compound	system	functional	remark	free energy rise between the two structures that determine the ωB97M-V barrier (25 °C) [kJ/mol]
Si–Ge bond oxidation by peracetic acid in water (Si(OH)F2–GeH3 cluster model of SiGe)	3 additional explicit water molecules, 1 M etchant, stepwise oxidation	B3LYP-D4/C-PCM	this method missed its lab check; ωB97M-V's barriers for Ge and SiGe are far above those from measured etch rates	38.8
aqueous-phase scission of the titanium–oxygen bond in Ti(OH)3-OTi(OH)3 (a molecular model for TiO2) by HF	with 6 extra explicit water molecules and 1 M etchant, route where the new group first attaches to the metal	B3LYP-D4/C-PCM	this method missed its lab check; the metal has fewer neighbors than in many solids, so may react far more easily than its film; the metal may hold too few waters; ωB97M-V's barriers on metals are below measured ones; forms with a further bridge, which can be much lower, were left out	40.8
NH3-mediated Si–N bond cleavage in the Si(OH)3-NH2 cluster model of SiN_x in water	3 extra explicit H2O, [etchant] = 1 M, associative pathway	B3LYP-D4/C-PCM	this method missed its lab check; ωB97M-V's Si-N barriers are far below those from measured etch rates	45.8
aqueous cleavage of the Si-O bond of Si(OH)3-OC(O)CH3 (a cluster model of deposited SiO2) by water	associative mechanism, in pure water, 3 extra water molecules treated explicitly	B3LYP-D4/C-PCM	this method missed its lab check; rough, as its top isn't a saddle	34.0